According to PET-OMat-S (machine-learned potential), BiIn₂NiPd [P3m1] has a lowest optical phonon at the zone centre (negative if imaginary) of 61.30 cm⁻¹.
At the SevenNet-l3i5 (machine-learned potential) level, BiAu₆Sc [P4/mmm] (remark: doubtful: it relaxed to a cell whose proportions differ from the given one's by over 8%) shows a lowest optical phonon at the zone centre (negative if imaginary) of 35.40 cm⁻¹.
According to PET-MAD-S 1.6 (machine-learned potential), InCuBr₄ [I-4] has a lowest optical phonon at the zone centre (negative if imaginary) of 46.90 cm⁻¹.
According to HSE06, Al₈Cu [I4/mmm] has a lowest optical phonon at the zone centre (negative if imaginary) of 80.45 cm⁻¹.